Computed values

crystal & symmetry & system & functional & result \\
\hline
Mo$_3$RbTe$_3$ & P6$_3$/m & (11-20) slab & r2SCAN+rVV10 & work function 3.8 eV \\
HT-TiTbGe & - & - & r²SCAN & bulk modulus 91 GPa \\
Al$_4$Hf$_3$C$_6$ & R-3m & - & r²SCAN & volume 12 Å³/atom \\
L12 Pt3In & Pm-3m & (221) surface & r²SCAN & surface energy 1.6 J/m2 \\